Simulation summary

Within RPBE ΔSCF on r2SCAN+rVV10 geometries, a Mg atom (bonded to 7 C, and to 2 Si and Ti of the surface) of intact adsorbed MgCp2 on bare C54-TiSi2(001) (coverage 0.64 per nm²) (remark: not checked against measurements; the thin slab distorts; the surface is metastable, as it has a lower form; partly dissociated, with a bond stretched by over 18%) is found to have a core-level Mg 2p3/2 binding-energy shift (relative to Mg bonded to 10 C in gaseous MgCp2, after adding the adsorbate-free surface's work function) of -2.11 eV.

gaseous SnH3(vinyl) (name: trihydrido(vinyl)tin) was studied in ωB97M-V//ωB97X-D3(BJ), where its weight of C-centered 2p orbitals in the vertical-ionization hole orbital equals 85 %, its weight of H-centered 1s orbitals in the vertical-ionization hole orbital equals 10 % and its root-mean-square radius of the orbital emptied on vertical ionisation equals 1.7 angstrom.

Within PBE0-D3(BJ)/SMD//B3LYP-D4, the aqueous cleavage of the Si-F bond of Si(OH)3-F by water (helped by NH4⁺) (microsolvated by 3 extra waters, 1 mol/L etchant, associative route) (remark: this method missed its lab check; the change with temperature is unreliable) is found to have a log10(k_Eyring/s⁻¹) per bond at 80 °C with 1 mol/L etchant of 0.4.

Within r²SCAN, the hcp-Ru (32-54) twin GB is found to have a nearest-neighbour Ru–Ru spacing (minimum) of 2.29 angstrom.

the gas-phase dissociation V(O)H3⁺ (rearranged) → V(O)H2⁺ (rearranged) + H was studied in ωB97M-V//ωB97X-D3(BJ) (remark: not checked against measurements; unsure, as CCSD(T) disagrees; spin-contaminated; lacks the spin-orbit correction), where its E_diss at 0 K equals 2.30 eV.

An O atom (neighbours Ga at 1.92 Å (which has 4 O), Ga at 1.93 Å (4 O), In at 2.14 Å (5 O); 2.51 Å from the defect) at an O vacancy (charge +2; the missing O was bonded to 1 In and 3 Ga; nearest metals Ga at 2.2 Å, In at 2.3 Å, Ga at 2.5 Å, Ga at 2.6 Å and Ga at 3.0 Å) in amorphous In-Ga-Zn oxide (In:Ga:Zn = 1:3:2) was studied in LAK with a full core hole on r2SCAN geometries (remark: such values missed their lab check; a learned potential made the glass), where its oxygen K-edge absorption threshold shift ΔE relative to the same atom in the absence of the defect equals -0.37 eV and its O K-edge XAS centroid shift vs. the same atom in the defect-free structure equals 0.07 eV.

the Ag–Lu pair (neutral atoms, isolated) (lowest-energy electronic solution found, head-on encounter, energy as ECM) was studied in scalar-relativistic r2SCAN (remark: not checked against measurements), where its r_min(E = 1 eV) equals 2.023 angstrom, its r_min(E = 3 eV) equals 1.901 angstrom, its r_min(E = 10 eV) equals 1.687 angstrom, its r_min(E = 30 eV) equals 1.450 angstrom, its r_min(E = 100 eV) equals 1.180 angstrom and its r_min(E = 300 eV) equals 0.947 angstrom.

Within ωB97M-V//ωB97X-D3(BJ), gas-phase CHF2⁺ formation via e⁻ + CF3CH2OCF2CHF2 → CF3CH2OCF2 + CHF2⁺ + 2e⁻ (parent molecule: 1,1,2,2-tetrafluoroethyl 2,2,2-trifluoroethyl ether) is found to have a thermodynamic threshold (T = 0 K) of 12.67 eV.

Within LDA, tetragonal (P42/nmc) Hf0.5Zr0.5O2 doped with 12.5 at.% Si (cation basis) (fully relaxed Hf14Zr14Si4O64 supercell, one special quasi-random structure) (remark: the same calculation in r2SCAN+rVV10 missed its lab check; the tetragonal cell is distorted, and is tetragonal only on average) is found to have an energy relative to the antipolar Pbca phase of -126.1 meV per formula unit.

a substitutional fluorine impurity (F_O) in amorphous Ga2O3 (O site, d(Ga–O) = 1.83, 1.93, 1.95 Å in the defect-free cell, EF = E_CBM, chemical potentials from ½F2 and ½O2) was studied in r²SCAN (remark: a learned potential made the glass; not checked against measurements; one site in one model), where its energy of formation for charge state +1 equals -0.06 eV and its energy of formation for charge state -1 equals 1.15 eV.

Within harmonic transition-state theory on r2SCAN+rVV10//rev-vdW-DF2, the NH3* + O* → NH2* + OH* step on the (110) surface of RhAl with mixed Al/Rh termination (remark: the same calculation in rev-vdW-DF2 missed its lab check on barriers) is found to have a log10(kf/s⁻¹) at 200 °C, per site at unit coverages of 4.0, a log10(kf/s⁻¹) at 300 °C, per site at unit coverages of 5.4, a log10(kf/s⁻¹) at 400 °C, per site at unit coverages of 6.3 and a log10 of the backward rate constant in site⁻¹ s⁻¹ at 300 °C and unit coverages of 8.1.

Within r²SCAN, Mg at the Σ17 (530)[001] symmetric tilt boundary in bcc Mo (1 solute atom per 0.87 nm²) (remark: this method missed its lab check) is found to have a solute segregation energy to the lowest-energy site from a substitutional site in bulk Mo (negative if bound) of -0.36 eV.